First-principles data

LDA on r2SCAN+rVV10 geometries run on substrate-free Hf0.5Zr0.5O2 film 6 cation layers thick, cut parallel to the (101) plane of the tetragonal P42/nmc crystal, indexed on a 3.6 × 3.6 × 5.2 Å cell, Hf and Zr in alternate planes, 1×2 cell, bare, doped with 2 La for Hf and 1 O vacancy per 90 Å² cell, dopants in the outermost cation layer at the face with the lower vacuum level before doping (remark: the same calculation in r2SCAN+rVV10 missed its lab check; the doped film is only metastable with the dopants in the middle) finished: E_seg vs. slab center (negative favors segregation) = -1.686 eV per La
LDA on r2SCAN+rVV10 geometries run on substrate-free HfO2 film 6 cation layers thick, cut parallel to the (111) plane of the monoclinic P21/c crystal, clean surfaces, 2 La substituting for Hf and 1 O vacancy per 49 Å² cell, dopants in the surface cation layer (remark: the same calculation in r2SCAN+rVV10 missed its lab check) finished: E_seg vs. slab center (negative favors segregation) = -1.653 eV per La
LDA on r2SCAN+rVV10 geometries run on a free-standing (001) film of 6 cation layers cut from antipolar orthorhombic (Pbca) ZrO2, indexed on a 10.1 × 5.3 × 5.1 Å cell, bare, doped with 2 La for Zr and 1 O vacancy per 53 Å² cell, dopants in the second cation layer (remark: the same calculation in r2SCAN+rVV10 missed its lab check; the doped film is only metastable with the dopants in the middle) finished: E_seg vs. slab center (negative favors segregation) = -0.639 eV per La